First-principles data

trigonal Mg<sub>3</sub>MnN<sub>3</sub> (P-3, trigonal), neutral missing nitrogen atom, 42 atoms/cell
functional: mTASK
net μ<sub>spin</sub> per cell: 1 μ_B
maximum spin magnetic moment on a single atom: 3.275 μ_B

ZnMoN2 (P63mc)
functional: mBJ
calculated widest DOS gap near the Fermi level E<sub>F</sub>: 0.382 eV
calculated HOMO-LUMO energy gap ΔE<sub>HL</sub>: 0.382 eV

pyrite-type GeN<sub>2</sub>, sodium-for-germanium substitution, on 1 of 8 sublattice sites
functional: r2SCAN
a-axis length: 4.748 Å
average distance from the impurity site to the 6 nearest atoms: 2.214 Å
relative change in volume per atom: 4.523 %

KCaBr3 (R-3)
functional: r2SCAN
formation energy from the elements: -2.30 eV per atom

monoclinic PbCuF<sub>4</sub> (010) (C2/m, monoclinic), 11.5 Å thin film
functional: HSE06
remark: doubtful: the cells may differ in a second way, such as a distortion that only some of them made, so their differences needn't come from the stated change
calculated E<sub>gap</sub>: 3.82 eV

rhombohedral MnCr<sub>2</sub>GeS<sub>6</sub> (R3, rhombohedral), neutral copper at an interstitial site, 30 atoms/cell
functional: HSE06
calculated HOMO-LUMO energy gap ΔE<sub>HL</sub>: 0.000 eV
net μ<sub>spin</sub> per cell: 32 μ_B
maximum spin magnetic moment on a single atom: 4.435 μ_B

cubic Cu<sub>3</sub>Al (Pm-3n, cubic)
functional: OFR2
N(E) within ~0.4 eV of E<sub>F</sub>: 0.278 states/eV per atom

rhombohedral Sc<sub>7</sub>Cl<sub>12</sub> (R-3, rhombohedral)
functional: optPBE-vdW
N(E) within ~0.4 eV of E<sub>F</sub>: 0.768 states/eV per atom

orthorhombic Sr<sub>2</sub>Au (001) (Pnnm, orthorhombic), 11.2 Å thin film
functional: HSE06
calculated E<sub>gap</sub>: 0.00 eV

rhombohedral Ag<sub>3</sub>NO<sub>3</sub>Se (R3c, rhombohedral), tin-for-nitrogen substitution, on 1 of 4 sublattice sites
functional: LDA
calculated HOMO-LUMO energy gap ΔE<sub>HL</sub>: 0.000 eV

Nb3WSe8 (Cm), sheet, 1 layer
functional: rVV10
energy of cleavage: 0.48 J/m²

PdRh2Se4 (Fd-3m)
functional: SevenNet-l3i5 (machine-learned potential)
compression modulus: 83 GPa

KAuCl2 (11-20) surface (P6_3/mmc), 7.4 Å thin film
functional: PET-OMAD-S (machine-learned potential)
E<sub>surf</sub>: 0.09 J/m²

BaIrGa2 (R-3m), (11-20) surface, 4.3 Å film
functional: PBEsol
N(E) within ~0.2 eV of E<sub>F</sub>: 0.613 states/eV per atom

tetragonal MgInAlTe<sub>4</sub> (I-4, tetragonal), hafnium-for-indium substitution, on 1 of 5 sublattice sites
functional: r2SCAN
substitution energy E<sub>sub</sub>: 0.48 eV

monoclinic In<sub>4</sub>Ga<sub>2</sub>As<sub>5</sub>Sb (P2, monoclinic), neutral missing arsenic atom (site 2 of 3), pure-element reservoirs, 24-atom supercell
functional: r2SCAN
defect formation enthalpy ΔH<sub>f</sub>: 2.86 eV